Calculated properties

Formula & Space group & Theory & Result \\
\hline
HfZrNb2Sn2 & I4mm & r2SCAN & Nb–Nb nearest-neighbor distance 2.86 Å; nearest-neighbour Hf–Sn distance 2.91 Å; nearest-neighbour Zr–Sn distance 2.91 Å \\
Na2CeMgSe4 & P2/m & r2SCAN+rVV10 shifted to the HSE06 gap & theoretical absorption threshold measured from the band-gap energy 0.15 eV; direct optical absorption onset E_onset at 10 μm⁻¹ 2.41 eV; α_dir(589 nm) 4.9 per μm; ideal PCE at 0.5 μm absorber thickness (direct transitions only) 21.3 % \\
AgPtPuO6 & P-31c & r2SCAN & total magnetic moment per atom 0.00 μ_B/atom \\
C8H7Br2NO & No. 14 & r2SCAN+rVV10 & electron band mass 12.00 m_0 \\
Ta2V3Pt & P63/mmc & r2SCAN & Ta 5d projected DOS at the Fermi level (states/eV per Ta atom) 0.68; V 3d projected DOS at the Fermi level (states/eV per V atom) 0.90; Pt 5d projected DOS at the Fermi level (states/eV per Pt atom) 0.35 \\
TaPt9In2 & No. 123 & r2SCAN & E_form -0.60 eV/atom \\
Hf2TiNiPd3As4 & Pm & r2SCAN & Hf 5d orbital occupancy per atom 3.0; occupied Hf 5d band center relative to the Fermi level -3.27 eV; Ti 3d orbital occupancy per atom 2.9; occupied Ti 3d band center relative to the Fermi level -2.26 eV; Ni 3d orbital occupancy per atom 8.9; occupied Ni 3d band center relative to the Fermi level -2.10 eV \\
Tl3Sc2VS6 & No. 12 & r2SCAN shifted to the HSE06 gap & static refractive index n(0) 2.83; clamped-ion dielectric permittivity ε(∞) 8.01; optical constant n at 589 nm 2.95; optical birefringence (λ → ∞) 0.247; birefringence at 589 nm 0.279; direct optical absorption onset E_onset at 1 μm⁻¹ 1.29 eV \\